Computed values

O3-type NaCrO<sub>2</sub> by r2SCAN+U and HSE06 => max. polar LO freq. 688 cm-1
CsCuC<sub>2</sub> [P4<sub>2</sub>/mmc, no. 131] by r²SCAN => max. polar LO freq. 663 cm-1
Ca<sub>2</sub>Mn<sub>2</sub>O<sub>7</sub> [P-1, no. 2] by r2SCAN+U and HSE06 => max. polar LO freq. 951 cm-1
monoclinic CsLiSO<sub>4</sub> by r²SCAN => max. polar LO freq. 1216 cm-1